| formula | symmetry | system | theory | remark | result |
|---|---|---|---|---|---|
| AuZn5 | P-62m | biaxially strained by -1% in the (0001) plane | MACE-MPA-0 (machine-learned potential) | - | total energy per atom referenced to zero strain 0.653 meV/atom; mean in-plane normal stress in the tension-positive convention -0.692 GPa |
| BaCuPF | P4/nmm | - | optPBE-vdW | - | near-Fermi-level density of states (DOS, window half-width ≈ 0.2 eV) 0.375 states/eV per atom |
| ScIrSi | P-62m | - | MS1 | doubtful: it includes the strain energy of another functional's geometry | formation energy per atom -1.0 eV/atom |
| LaMnAsO6 | P312 | constrained to the LaMnSbO6 lattice | DFT (PBEsol) | - | computed E_gap 1.2 eV |